Computed values

- isolated slab with 12 metal-atom layers built from bulk P42/nmc ZrO$_{2}$ in the (110) orientation, indices defined for lattice constants 3.6, 3.6, 5.2 Å, nothing adsorbed: r²SCAN+rVV10 (remark: not checked against measurements; it may have no barrier to the lower form; only metastable) avg. bond length of surface O (CN = 2) 2.04 angstrom, average Bader charge on surface O atoms bonded to 2 cations -1.27 e, avg. bond length of surface O (CN = 3) 2.12 angstrom, average Bader charge on surface O atoms bonded to 3 cations -1.34 e
- unsupported (111) nanosheet comprising 3 cationic layers of orthorhombic Pca21-HfO$_{2}$, polar c axis, optimized in-plane lattice constants, as-cut surface areas used, unpassivated: r²SCAN+rVV10 (remark: not checked against measurements) mean d(M–O_2c) at the P⁺ surface 2.01 angstrom, mean Bader partial charge on oxygen atoms bridging 2 cations at the face toward which the polarization points -1.29 e, mean d(M–O_3c) at the P⁺ surface 2.14 angstrom, mean Bader partial charge on oxygen atoms bridging 3 cations at the face toward which the polarization points -1.34 e, mean d(M–O_4c) at the P⁺ surface 2.16 angstrom, mean Bader partial charge on oxygen atoms bridging 4 cations at the face toward which the polarization points -1.33 e